formula & space group & case & method & result \\
\hline
LaScPtNiZn4 & Amm2 & - & PBEsol+DMFT & maximum long-time d-shell magnetic moment in the paramagnetic phase 0.035 Bohr magnetons; maximum short-time (τ = 0) d-shell moment 0.909 Bohr magnetons; quasiparticle mass enhancement 1.034 \\
Co5Al6 & Immm & +0.8% uniaxial strain along [100] & HSE12s & calculated band gap 0.00 eV \\